Calculations on the band of the scissor of SiH2 bonded to two Si (one mode per cell) at the reacting site before the step Cl* + H* → HCl(g) (with both atoms from the first of two neighbouring top atoms that aren't dimerised (SiH-Cl and SiH-H); each site atom also has an outer H) on Si(001)-(2×1) slab with the remaining surface sites passivated by hydrogen (2.4 nm² cell) with rev-vdW-DF2 yield a harmonic wavenumber of 874 cm-1.